LAK predicts that the (112̄0) surface of MgGeN₂ in No. 156 (9.6 Å film) (remark: doubtful: it includes the strain energy of another functional's geometry) has a surface energy γ of 1.26 J/m^2.
PET-MAD-S 1.6 (machine-learned potential) gives the (010) surface of TiGeSi in No. 43 (6.4 Å film) a surface energy γ of 1.75 J/m^2.
PW91 predicts that the (112̄0) surface of CdHgTe₂ in No. 156 (4.7 Å film) (remark: doubtful: it includes the strain energy of another functional's geometry) has a surface energy γ of 0.11 J/m^2.
PET-OMAD-S (machine-learned potential) predicts that the (11-20) surface of AlBN2 in P3m1 (8.6 Å film) has a surface energy γ of 0.98 J/m^2.
PBEsol gives the (001) surface of NaCl-type SnSe (17.8 Å film) a surface energy γ of 0.21 J/m^2.
PET-OMat-S (machine-learned potential) predicts that the (010) surface of C54 TiSi₂ in No. 70 (4.1 Å film) has a surface energy γ of 1.89 J/m^2.
LDA predicts that the (100) surface of PdNiB in No. 31 (6.1 Å film) (remark: doubtful: it includes the strain energy of another functional's geometry) has a surface energy γ of 2.42 J/m^2.
PET-OMAD-S (machine-learned potential) predicts that the (112̄0) surface of AuCuSn₂ in No. 164 (6.3 Å film) has a surface energy γ of 0.85 J/m^2.
PBE+D4 predicts that the (001) surface of Li₂HOI in No. 62 (13.0 Å film) (remark: doubtful: it includes the strain energy of another functional's geometry) has a surface energy γ of 0.28 J/m^2.
vdW-DF-cx predicts that the (111) surface of L12 Ni₃Fe (6.1 Å film) (remark: doubtful: it includes the strain energy of another functional's geometry) has a surface energy γ of 2.76 J/m^2.
MACE-MPA-0 (machine-learned potential) gives the (101̄0) surface of Au₅CuSn₆ in No. 164 (7.6 Å film) a surface energy γ of 0.49 J/m^2.
SevenNet-0 (machine-learned potential) predicts that the (001) surface of Cu₂GaAlO₄ in No. 58 (4.4 Å film) has a surface energy γ of 1.08 J/m^2.